First-principles data

Within DFT-HSE06, the Si_Hf–W_Hf complex in ordered Hf0.5Zr0.5O2 (space group No. 7) (an ordered alloy, in its lowest form at each charge) (remark: the supercell may bias an open shell's anisotropy; it may have changed its form; not checked against measurements) is found to have a transition level above the valence band top at a hydrostatic volume change of +1.5% (+1/0) of 3.868 eV, a transition level above the valence band top at -2% biaxial strain in the (001) plane (+1/0) of 3.871 eV and a transition level above the valence band top at +2% biaxial strain in the (001) plane (+1/0) of 3.955 eV.
The Zn_Ga–V_As complex in CuAu-I ordered In0.5Ga0.5As (an ordered alloy, in its lowest form at each charge) was studied in DFT-HSE06 (remark: not checked against measurements), where its transition level above the valence band top at a hydrostatic volume change of +1.5% (+2/0) equals 0.169 eV, its transition level above the valence band top at +2% biaxial strain in the (001) plane (+2/0) equals 0.281 eV and its transition level above the valence band top at +1% strain under uniaxial stress along [100] of the tetragonal cell in the most favourable orientation (+2/0) equals 0.073 eV.
Within DFT-HSE06, the Mg_Ga–V_As complex in GaAs (in its lowest form at each charge) (remark: a charge isn't stable at this strain) is found to have a transition level above the valence band top at a hydrostatic volume change of +1.5% (0/-1) of 1.125 eV, a transition level above the valence band top at +2% biaxial strain in the (001) plane in the most favourable orientation (0/-1) of 0.969 eV and a transition level above the valence band top at +1% strain under uniaxial stress along [110] in the most favourable orientation (0/-1) of 1.040 eV.